| formula | symmetry | system | functional | remark | result |
|---|---|---|---|---|---|
| NiAuPd2In2 | #156 | in the NiAuCu2In2 lattice | DFT-PBE | - | density of states within about 0.2 eV of the Fermi level 0.402 states/eV per atom |
| SrCu4CTe | #160 | - | AM05 | - | density of states within about 0.2 eV of the Fermi level 0.324 states/eV per atom |
| Ni2TeSe | P-6m2 | on the lattice of Cu2TeSe | DFT-PBEsol | - | density of states within about 0.2 eV of the Fermi level 0.738 states/eV per atom; mean Fermi velocity 3.844 10⁵ m/s |
| NbWS4 | #187 | - | DFT-r2SCAN | - | density of states within about 0.2 eV of the Fermi level 0.421 states/eV per atom |
| Cu4MgSn | #187 | P = 10 GPa | DFT-r2SCAN | - | density of states within about 0.2 eV of the Fermi level 0.146 states/eV per atom |
| SbNbCl8 | #12 | P = 0.5 GPa | PBE+D3(BJ) | - | density of states within about 0.2 eV of the Fermi level 0.297 states/eV per atom |
| Ta2F | #69 | - | DFT-PBE | - | density of states within about 0.2 eV of the Fermi level 0.596 states/eV per atom; mean Fermi velocity 5.065 10⁵ m/s |
| Au5Sn | #155 | - | DFT-PBEsol | - | density of states within about 0.2 eV of the Fermi level 0.266 states/eV per atom |
| CaMn2Ga2 | I4/mmm | - | DFT-PBE | - | density of states within about 0.2 eV of the Fermi level 0.829 states/eV per atom; spin polarisation near the Fermi level -52.33 %; largest spin moment on one atom 2.933 μB |
| Na2ZrWS4 | #187 | biaxially strained by +1.5% in the (11-20) plane | DFT-PBEsol | - | density of states within about 0.2 eV of the Fermi level 0.701 states/eV per atom |
| tantalum diselenide | - | 2D sheet | PBE+SOC | - | density of states within about 0.2 eV of the Fermi level 0.741 states/eV per atom |
| MnCoSb2As2 | #6 | - | DFT-PBEsol | - | density of states within about 0.2 eV of the Fermi level 0.459 states/eV per atom; spin polarisation near the Fermi level -33.86 %; largest spin moment on one atom 2.214 μB |
| CrTaN2 | #8 | - | DFT-r2SCAN | not the ground state | density of states within about 0.2 eV of the Fermi level 0.488 states/eV per atom; mean Fermi velocity 4.048 10⁵ m/s; spin polarisation near the Fermi level 12.64 %; largest spin moment on one atom 2.430 μB |
| Mo2Al2Cu | #107 | - | RPBE | - | density of states within about 0.2 eV of the Fermi level 0.672 states/eV per atom |
| Ca2RuNbO6 | #123 | - | PW91 | - | density of states within about 0.2 eV of the Fermi level 0.236 states/eV per atom; largest spin moment on one atom 0.843 μB |
| HfZr2Al | #225 | - | PW91 | - | density of states within about 0.2 eV of the Fermi level 1.401 states/eV per atom; mean Fermi velocity 2.529 10⁵ m/s |